First-principles data

layered hexagonal (held flat) AlN with Zn on 8.33% of the cation sites and Zr on 8.33% of the cation sites, stress-free, one quasi-random Al40Zn4Zr4N48 cell / DFT-r2SCAN (remark: not checked against measurements) / unit-cell parameter a: 3.340 angstrom / c lattice parameter: 4.276 angstrom
layered hexagonal phase of Al<sub>0.67</sub>Sc<sub>0.33</sub>N with a lanthanum cation fraction of 12.5%, constrained to stay flat, zero stress, one Al<sub>26</sub>Sc<sub>16</sub>La<sub>6</sub>N<sub>48</sub> special quasirandom structure (SQS) / r²SCAN+rVV10 (remark: not checked against measurements) / unit-cell parameter a: 3.594 angstrom / c lattice parameter: 4.369 angstrom
layered hexagonal phase of AlN with an erbium cation fraction of 41.7%, constrained to stay flat, zero stress, one Al<sub>28</sub>Er<sub>20</sub>N<sub>48</sub> special quasirandom structure (SQS) / DFT (LDA) (remark: not checked against measurements) / unit-cell parameter a: 3.552 angstrom / c lattice parameter: 4.502 angstrom
ZrIr<sub>3</sub>B<sub>4</sub> in P6<sub>3</sub>/m / DFT-r2SCAN / a-axis lattice constant: 7.586 angstrom / unit-cell parameter c: 3.528 angstrom